r2SCAN+rVV10 predicts that one Y atom on free-standing monolayer 1H-MoSe2 with one Se vacancy in the upper face (where it lands from below) (remark: this method missed its lab check) has an out-of-plane position relative to the sheet center plane of -3.36 Å.

r2SCAN+rVV10 gives single Fe atom on freestanding 1H-WS2 monolayer with two adjacent S vacancies in the top S layer (as adsorbed, incident from above) (remark: this method missed its lab check) an out-of-plane position relative to the sheet center plane of 1.82 Å.

r2SCAN+rVV10 gives single Mo atom on freestanding 1T-HfS2 monolayer with one S vacancy in the top S layer (adsorption site on approach from below) (remark: this method missed its lab check) an out-of-plane position relative to the sheet center plane of -1.90 Å.

r2SCAN+rVV10 predicts that single Ni atom on freestanding 1T-TiS2 monolayer with one S vacancy in the top S layer (adsorption site on approach from below) (remark: this method missed its lab check) has an out-of-plane position relative to the sheet center plane of -1.39 Å.

r2SCAN+rVV10 gives Ag adatom on free-standing 1H-WSe2 monolayer with a W monovacancy (as adsorbed, incident from above) (remark: this method missed its lab check) an out-of-plane position relative to the sheet center plane of 0.15 Å.

r2SCAN+rVV10 predicts that one Zn atom on free-standing monolayer 1H-WSe2 with one Se vacancy in the upper face (where it lands from below) (remark: this method missed its lab check) has an out-of-plane position relative to the sheet center plane of -4.55 Å.

r2SCAN+rVV10 gives Hf adatom on free-standing 1H-WSe2 monolayer with a W monovacancy (as adsorbed, incident from above) (remark: this method missed its lab check) an out-of-plane position relative to the sheet center plane of 0.00 Å.

r2SCAN+rVV10 predicts that single Rh atom on freestanding monolayer h-BN with one N vacancy (at the energy maximum along the penetration reaction coordinate) has an out-of-plane position relative to the sheet center plane of -0.32 Å, a Bader charge of Rh of -1.39 e, a μ_Rh (Hirshfeld) of 0.00 μB, a total magnetisation of 0 μB, a nearest-neighbor Rh–B distance of 1.82 Å and a structural deformation energy of the sheet of 3.88 eV.

r2SCAN+rVV10 gives Bi adatom on free-standing 1H-WSe2 monolayer with a W monovacancy (as adsorbed, incident from above) (remark: this method missed its lab check) an out-of-plane position relative to the sheet center plane of 2.84 Å.

r2SCAN+rVV10 gives Ti adatom on a free-standing GaS monolayer containing a single top-layer S vacancy (adsorption site on approach from below) (remark: this method missed its lab check) an out-of-plane position relative to the sheet center plane of -3.67 Å.

r2SCAN+rVV10 gives Pb adatom on free-standing 1H-WSe2 monolayer with a W monovacancy (adsorption site on approach from below) (remark: this method missed its lab check) an out-of-plane position relative to the sheet center plane of -3.11 Å.

r2SCAN+rVV10 gives one Br atom interacting with a free-standing 1H-WS2 monolayer containing one V_S on its top face (where it lands from below) a height above the sheet's mid-plane of -4.21 Å, a Bader charge on Br of -0.29 e, a magnetic moment in the PAW sphere of Br of 0.39 μB, a minimum Br(guest)–S(sheet) distance of 2.63 Å, a largest sheet-atom displacement of 0.09 Å and a total magnetization of 1 μB.

r2SCAN+rVV10 predicts that single Mg atom on freestanding monolayer h-BN with one N vacancy (as adsorbed, incident from above) (remark: this method missed its lab check) has an out-of-plane position relative to the sheet center plane of 2.61 Å.

r2SCAN+rVV10 predicts that single Sc atom on freestanding 1T-PtSe2 monolayer with one Se vacancy in the top Se layer (at the energy maximum along the penetration reaction coordinate) has an out-of-plane position relative to the sheet center plane of 0.24 Å, a Bader charge of Sc of 1.70 e, a μ_Sc (Hirshfeld) of 0.08 μB, a total magnetisation of 1 μB, a nearest-neighbor Sc–Pt distance of 2.47 Å and a nearest-neighbor Sc–Se distance of 2.63 Å.

r2SCAN+rVV10 gives one Ir atom on free-standing monolayer 1H-MoS2 with one S vacancy in the upper face, at 4% biaxial tension (where it lands from above) (remark: this method missed its lab check) an out-of-plane position relative to the sheet center plane of 1.60 Å.

r2SCAN+rVV10 predicts that one Cu atom on free-standing monolayer h-BN with a Stone-Wales defect (where it lands from above) (remark: this method missed its lab check; the atom heals the defect) has an out-of-plane position relative to the sheet center plane of 2.00 Å.

r2SCAN+rVV10 gives one Al atom on free-standing monolayer 1H-MoTe2 with O in place of one Te of the upper face (where it lands from below) (remark: this method missed its lab check) an out-of-plane position relative to the sheet center plane of -3.70 Å.

r2SCAN+rVV10 predicts that single Ag atom on freestanding 1T-PtS2 monolayer with one S vacancy in the top S layer (at the energy maximum along the penetration reaction coordinate) has an out-of-plane position relative to the sheet center plane of -0.74 Å, a Bader charge of Ag of 0.44 e, a μ_Ag (Hirshfeld) of 0.04 μB, a total magnetisation of 1 μB, a nearest-neighbor Ag–S distance of 2.34 Å and a nearest-neighbor Ag–Pt distance of 2.66 Å.

r2SCAN+rVV10 gives single Ir atom on freestanding 1H-WSe2 monolayer with two adjacent Se vacancies in the top Se layer (adsorption site on approach from below) (remark: this method missed its lab check) an out-of-plane position relative to the sheet center plane of -2.67 Å.

r2SCAN+rVV10 predicts that one Ti atom on free-standing monolayer 1H-WS2 with O in place of one S of the upper face (where it lands from below) (remark: this method missed its lab check) has an out-of-plane position relative to the sheet center plane of -3.04 Å.

r2SCAN+rVV10 predicts that single K atom on freestanding 1H-WS2 monolayer with two adjacent S vacancies in the top S layer (adsorption site on approach from below) (remark: this method missed its lab check) has an out-of-plane position relative to the sheet center plane of -3.25 Å.

r2SCAN+rVV10 predicts that single Pb atom on freestanding monolayer h-BN with one N vacancy (as adsorbed, incident from above) (remark: this method missed its lab check) has an out-of-plane position relative to the sheet center plane of 2.14 Å.

r2SCAN+rVV10 predicts that single K atom on freestanding h-BN monolayer with a 21.8° tilt grain boundary of pentagon-heptagon (5-7) pairs containing N-N bonds (at the energy maximum along the penetration reaction coordinate) has an out-of-plane position relative to the sheet center plane of -0.19 Å, a Bader charge of K of 0.79 e, a μ_K (Hirshfeld) of 0.06 μB, a total magnetisation of 1 μB, a nearest-neighbor K–N distance of 2.26 Å and a nearest-neighbor K–B distance of 2.50 Å.

r2SCAN+rVV10 predicts that one Co atom on free-standing monolayer 1H-MoTe2 with O in place of one Te of the upper face (where it lands from below) (remark: this method missed its lab check) has an out-of-plane position relative to the sheet center plane of -2.74 Å.